Simulation summary

Formula  Symmetry  System  Theory  Remark  Result
silicon-I  -  substitutional Be impurity, charge -1, spin 1/2, about Cs symmetry, nucleus: Si with 1 Be at 2.21 Å and 3 Si at 2.35 to 2.38 Å, 3.64 Å from the atom with the most spin, mean of 2 alike  DFT-HSE06  probably depends on the cell's size; the isotropic part lacks core polarization  principal ²⁹Si hyperfine value (smallest in size) -5.43 MHz; principal ²⁹Si hyperfine value (middle in size) -5.94 MHz; principal ²⁹Si hyperfine value (largest in size) -17.9 MHz
clean rutile GeO2 (110) surface  -  ordered monolayer of the phosphonic acid C6H7O3P (R-PO(OH)2 → RPO3H* + H*, R = phenyl, H* on a surface anion), 2.8 × 10¹⁴ molecules/cm², 1 per cell  rev-vdW-DF2  this kind of calculation missed its lab check; sensitive to the slab's thickness; such tilts were far too large  tilt of the tails from the surface normal 37 degrees
amorphous oxide with a metal composition of In:Ga:Zn = 3:1:1  -  In atom (with a share of the trapped electrons; neighbours O at 2.09, 2.15 and 2.17 Å; nearest metal Zn at 2.60 Å; 4.52 Å from the defect) at interstitial H (charge -1; as a hydroxyl; nearest metals Zn at 2.4 Å, In at 2.6 Å, Ga at 2.6 Å, In at 2.7 Å and In at 2.9 Å)  DFT-r2SCAN  a learned potential made the glass; metals trap two of the electrons, and in HSE06 such forms are almost never as stable as charge +1; includes a lasting rearrangement of the glass  gain of s electrons in the atom's sphere (relative to the same atom without the defect) 0.15
aqueous-phase reaction of OH⁻ with Ge(GeH3)(OH)F-GeH3 (Ge cluster model) that breaks the Ge-Ge bond  -  with 3 extra explicit water molecules and 1 M etchant, via an associative route  PBE0-D3(BJ)/SMD//B3LYP-D4  this method missed its lab check  Gibbs energy of the reactant complex relative to the separated reactants (25 °C) 0.8 kJ/mol; Gibbs energy of the first transition state relative to the separated reactants (Ge-O forms and H transfer, 25 °C) 24.0 kJ/mol; Gibbs energy of the first intermediate relative to the separated reactants (adduct, 25 °C) -4.6 kJ/mol; Gibbs energy of the second transition state relative to the separated reactants (Ge-Ge breaks, 25 °C) 53.9 kJ/mol; Gibbs energy of the second intermediate relative to the separated reactants (with the bond broken and a new group on the center, 25 °C) 48.0 kJ/mol; Gibbs energy of the third transition state relative to the separated reactants (H transfer, 25 °C) 66.0 kJ/mol
the reaction SiH2Cl2* → SiHCl2* + H* on Ni/Si-terminated NiSi(111) precovered with 1.9 Me-amd per nm²  -  1.54 nm² cell, Me-amd: N,N'-dimethylacetamidinate  RPBE//rev-vdW-DF2  the barrier may be too high, as the path starts above the reactants' lowest state; the layer rearranges into a higher form than its reference, and a lower one may exist; the search may have missed a lower arrangement of the layer; the saddle is mainly another motion than the bond's breaking  energy of the transition state relative to the gas-phase reactant 0.20 eV
InGaZnO4 quenched into the amorphous state at 270 K ps⁻¹  -  O atom (neighbours Ga at 1.87 Å (which has 4 O), Zn at 1.97 Å (4 O), Ga at 2.05 Å (4 O), Zn at 2.12 Å (4 O); 2.38 Å from the defect) at an O vacancy with one H 2.3 Å away (charge -1; as H on metal; the missing O was bonded to 2 In and 2 Zn; the metals nearest to the vacant site are Zn at 1.6 Å, In at 1.8 Å, Zn at 1.9 Å, In at 2.3 Å and Ga at 3.4 Å)  DFT-r2SCAN  not checked against measurements; a learned potential made the glass; it may ionize in a larger cell; metals trap two of the electrons, and in HSE06 such forms are almost never as stable as charge +1; without the cell's charged background, about 0.2 eV higher per unit of positive charge; with the core hole its sign may differ  initial-state O 1s binding-energy shift (relative to its element's mean in the defect-free film) 0.23 eV; initial-state O 1s binding-energy shift (relative to the same atom without the defect) -0.60 eV
4H-SiC  P63mc  Mg on Si's site next to S on C's site, 4H polytype, charge 0, on the Si site with 4 C at 1.88 to 1.89 Å and the C site with 4 Si at 1.89 Å, atom: C with 3 Si at 1.81 to 1.83 Å and 1 Mg at 2.03 Å, 2.0 Å from the defect  HSE06 ΔSCF on r2SCAN geometries  such values missed their lab check  core-level C 1s binding-energy shift (relative to the same site in the perfect crystal) -1.31 eV; core-level C 1s binding-energy shift (relative to the mean over C's sites in the perfect crystal) -1.34 eV
amorphous oxide with a metal composition of In:Ga:Zn = 1:4:1  -  O atom (bonded to 1 In, 2 Ga and 1 Zn at 1.84 to 2.34 Å), defect-free, melt-quenched sample 5  LAK on r2SCAN geometries  such values missed their lab check; a learned potential made the glass  quadrupole coupling C_Q of ¹⁷O -2.40 MHz
Hf migration along the Σ5 (210)[001] symmetric tilt grain boundary in fcc Rh  -  -  DFT-r2SCAN  this method missed its lab check; may depend on the cell's width  activation energy including any defect formation (along [001]) 2.28 eV; activation energy in the easiest direction minus the bulk's -1.26 eV; activation energy in the easiest direction minus the bulk's, plus the segregation energy -1.71 eV
NbN  P-6m2  Hf on Nb's site, rich limits set by the pure elements or spontaneous vacancies, ignoring other compounds  RPBE on r2SCAN geometries  not checked against measurements  solution energy (Nb-rich, Hf from bulk Hf) -0.29 eV; solution energy (N-rich, Hf from bulk Hf) -2.20 eV
reactant-complex minimum on the gas-phase potential energy surface for the protolysis ReF6 + (CH3)3CNH2 → Re((CH3)3CNH)F5 + HF  -  doublet spin state  ωB97X-D3(BJ)  -  H-F distance (bond that the reaction forms) 2.13 Å; H-F Mayer bond order (bond that the reaction forms) 0.00
amorphous Ga-Zn oxide (Ga:Zn = 1:5)  -  Zn atom (bonded to 5 O; to 4 O without the defect; 2.64 Å from the defect) at interstitial H (charge -1; as a hydroxyl; nearest metals Zn at 2.3 Å, Zn at 2.4 Å, Zn at 2.6 Å, Ga at 2.6 Å and Zn at 2.6 Å)  DFT-r2SCAN  such values missed their lab check; a learned potential made the glass; metals trap two of the electrons, and in HSE06 such forms are almost never as stable as charge +1; includes a lasting rearrangement of the glass  quadrupole coupling C_Q of ⁶⁷Zn 17.2 MHz; field-gradient asymmetry η 0.24
amorphous Ga-Zn oxide (Ga:Zn = 5:1)  -  O atom (bonded to 3 Ga; 3.12 Å from the defect) at an O vacancy (charge 0; the missing O was bonded to 3 Ga and 1 Zn; nearest metals Ga at 1.4 Å, Ga at 1.8 Å, Zn at 2.6 Å, Ga at 2.8 Å and Ga at 3.5 Å)  HSE06 on r2SCAN geometries  such values missed their lab check; a learned potential made the glass; includes a lasting rearrangement of the glass  quadrupole coupling C_Q of ¹⁷O 4.97 MHz
α-Al2O3  R-3c  Ga on Al's site next to a vacancy of O, net spin 0 μB at charge +2 and 1 μB at charge +1, in a metastable form at charge +1  HISS  one charge is never the lowest (negative U); such values missed their lab check  relaxation energy (charge +2, from the geometry of charge +1) 1.61 eV; Huang Rhys factor (charge +2, from the geometry of charge +1) 27; effective phonon energy (charge +2, along the +2/+1 configuration coordinate) 52 meV; relaxation energy (charge +1, from the geometry of charge +2) 1.60 eV; Huang Rhys factor (charge +1, from the geometry of charge +2) 27; effective phonon energy (charge +1, along the +2/+1 configuration coordinate) 52 meV
α-cristobalite SiO2(101) with 4.9 Q3 silanols (single Si-OH) per nm²  -  reaction O-V(NEtMe)3* → O-VH(NEtMe)2* + MeN=CHMe (β-hydride elimination; following O-H* + V(NEtMe)4 → O-V(NEtMe)3* + HNEtMe; the grafted V is bonded to one O of the surface), 1.63 nm² slab cell  r2SCAN+rVV10  not checked against measurements  activation barrier 1.81 eV; reverse barrier (from the adsorbed products) 0.35 eV; overall barrier (largest rise from any state to a later one, desorption included) 2.30 eV
interstitial H near the interface of amorphous La2O3 on amorphous SiO2  -  3.1 Å into the amorphous La2O3 from interface 1, bonded to 1 La + 1 O at charge +1, bonded to 3 La at charge -1  DFT-HSE06  one site in one model; a metastable level; the H stays a proton, with its electrons on the stack's own atoms; this method missed its lab check; includes rebonding  vertical level above valence band of amorphous La2O3 (charge 0 to +1) 2.90 eV; relaxation energy after the vertical transition (charge 0 to +1) 1.15 eV; mass-weighted displacement ΔQ between the charge states (+1/0) 4.6 amu^½ Å
reaction chd* → cyclo[CH2CHCHCHCHCH]* + H* on Ir(111) precovered with 1.9 (MeCp) per nm²  -  1.61 nm² cell, chd: 1,3-cyclohexadiene  optB88-vdW//rev-vdW-DF2  the same calculation in rev-vdW-DF2 missed its lab check on clean surfaces' barriers; any barrier to entering the layer is left out  energy of the transition state relative to the gas-phase reactant -1.37 eV
fluorinated monoclinic HfO2(-111), with 18.3 F per nm²  -  ligand transfer F* + SiBr4 → Br* + SiFBr3, which hands Br to a top Hf atom (originally bonded to 5 F and 3 O), 1.31 nm² cell  HSE06-D3(BJ)//r2SCAN+rVV10  r2SCAN+rVV10 missed its lab check on barriers; a higher saddle may lie on the way; a lower path may exist; the starting site has a lower form; the surface is metastable, as it has a lower form  activation barrier (from the adsorbed state) 1.17 eV; transition-state energy (relative to the separated reactants) 0.47 eV; reverse barrier (from the adsorbed products) 0.54 eV
perovskite PbTiO3  -  (110) film at +2% biaxial strain, space group P1, pseudocubic axes a ≤ b  DFT-PBEsol  not checked against measurements; the cell is polar, so this may be a frozen ferroelectric's response  ionic polarization from formal charges 59.8 μC/cm²
wurtzite aluminum nitride  -  Ir at the Al position, M_tot = 1 μ_B at q = +1, M_tot = 2 μ_B at q = 0  HISS  such values missed their lab check  relaxation energy (charge +1, from the geometry of charge 0) 0.77 eV; Huang Rhys factor (charge +1, from the geometry of charge 0) 13; effective phonon energy (charge +1, along the +1/0 configuration coordinate) 51 meV; relaxation energy (charge 0, from the geometry of charge +1) 0.80 eV; Huang Rhys factor (charge 0, from the geometry of charge +1) 14; effective phonon energy (charge 0, along the +1/0 configuration coordinate) 51 meV
adsorbate-free Cu(111)  -  surface Cu atom (bonded to 9 Cu, and to Cl of the adsorbate; level with the adsorbate-free surface's top heavy atom; one of 2 alike) beside intact adsorbed CCl4, surface coverage 1.14 nm⁻²  RPBE ΔSCF on r2SCAN+rVV10 geometries  its lab check passed, but had no case like this; at best metastable, as a reacted form is lower  core-level Cu 2p3/2 binding energy (from the Fermi level, calibrated to one measured line) 932.63 eV; core-level Cu 2p3/2 binding-energy shift (relative to the substrate's own line) -0.18 eV
tantalum nitride  P-6m2  freestanding 1.3-nm-thick (0001)-oriented thin film, thickness 9 atomic layers, two Ta-terminated surfaces, plus an ordered top-side H adlayer, areal density 6.7 at./nm², T = 300 K, I ∥ [11-20], resolved by atomic-sphere weights  DFT-r2SCAN  a slightly lower magnetic state may exist  share of the ballistic conductance (layer 6 from the top, N) 0.2 %; share of the ballistic conductance (layer 7 from the top, Ta) 7.0 %; share of the ballistic conductance (layer 8 from the top, N) 3.3 %; share of the ballistic conductance (layer 9 from the top, Ta) 75.8 %
the reaction Si3H8* → SiH3SiH2SiH2* + H* on Co/Si-terminated CoSi(100) precovered with 3.4 CO per nm²  -  1.17 nm² cell  rev-vdW-DF2  this method missed its lab check on clean surfaces' barriers  energy of the transition state relative to the gas-phase reactant -2.25 eV
Al3 Ga1 P4  P-43m  W at the Ga position, alloy with an ordered atomic arrangement  r2SCAN with HSE06 band edges  a further charge may be stable  lowest stable charge -1 e
surface reaction SiIN(CH3)2_ads → SiN(CH3)2_ads + I_ads on C54-type TiSi2(131) terminated by both Si and Ti atoms (axis convention a < b < c)  -  -  harmonic transition-state theory on r2SCAN+rVV10//rev-vdW-DF2  the same calculation in rev-vdW-DF2 missed its lab check on barriers  log10 of the backward rate constant in s⁻¹ (300 °C, per site at unit coverages) 5.6
gaseous YCp3  -  name: tris(cyclopentadienyl)yttrium  binary-encounter-Bethe (BEB) theory on G0W0 levels//ωB97X-D3(BJ)  not checked against measurements  peak total electron-impact ionization cross section 41.9 Å²; electron energy at the peak of the ionization cross section 70 eV
Pt  Fm-3m  (11 -1 1) surface, unreconstructed, vicinal to (100)  DFT-PBEsol  not checked against measurements  surface energy 2.2 J/m2
amorphous SiOCN network in which 11% of the atoms are hydrogen (simulation cell Si40O40N18C10H14)  -  reaction Si-N + HBr → Si-Br + H-N of one molecule with one Si-N bond, for a single 1.69 Å bond selected for its low transition-state energy, attacked Si coordinated by 2 O and 2 N, leaving N by 1 H and 2 Si at 117° and 135° to that bond  rev-vdW-DF2 on r2SCAN+rVV10 geometries  barely checked against measurements; the glass is a bond-switching model; probably about 0.2 eV too low, to judge by coupled cluster on molecules; the highest of 2 saddles; the attacked bond doesn't fully break  transition-state energy (relative to the free gas and the empty glass) 0.11 eV; activation barrier (from the molecule's lowest state beside the bond) 0.57 eV
adatom of boron on the TiSi(210) surface terminated by a mixed silicon–titanium layer  -  axes b < c < a, 1.0 B atoms/nm², most stable site  r2SCAN+rVV10 on rescaled rev-vdW-DF2 geometries  the same calculation in rev-vdW-DF2 missed its lab check on pure metals  adsorption energy (B taken from gaseous BH3 minus 3/2 H2, negative if exothermic) 0.61 eV
single niobium adatom on a bare TaC(100) surface  -  -  RPBE  the same calculation in r2SCAN+rVV10 missed its lab check on barriers  hopping diffusion barrier in the easiest direction 0.214 eV
amorphous Ga-Zn oxide (Ga:Zn = 2:1)  -  Ga atom (bonded to 4 O; 3.25 Å from the defect) at an O vacancy (charge +2; the missing O was bonded to 2 Ga and 1 Zn; nearest metals Zn at 2.2 Å, Ga at 2.7 Å, Ga at 3.3 Å, Ga at 3.5 Å and Zn at 3.5 Å)  DFT-r2SCAN  not checked against measurements; a learned potential made the glass; without the cell's charged background, about 0.2 eV higher per unit of positive charge; with the core hole its sign may differ  initial-state Ga 1s binding-energy shift (relative to its element's mean in the defect-free film) 0.44 eV; initial-state Ga 1s binding-energy shift (relative to the same atom without the defect) 0.54 eV
HfF4(100) with one added HfF4 unit  -  reaction Hf* + 4 F* + 2 CH3OH(g) → HfF2(OCH3)2(g) + 2 HF(g) at the added Hf atom (originally bonded to 6 F), lateral cell area of 1.52 nm²  HSE06-D3(BJ)//r2SCAN+rVV10  r2SCAN+rVV10 missed its lab check on which materials etch  overall reaction energy per atom removed 2.40 eV